First-principles data

When PtTeS (P3m1) is calculated with r2SCAN+rVV10, the reflectivity at 450 nm is 61 %, the reflectivity at 550 nm is 56 %, the reflectivity at 633 nm is 53 % and the reflectivity at 650 nm is 53 %.

We ran r2SCAN on Hf₄GaC₂As (P6̄m2) and found that its reflectivity at 450 nm is 40 %, its reflectivity at 550 nm is 43 %, its reflectivity at 633 nm is 50 % and its reflectivity at 650 nm is 52 %.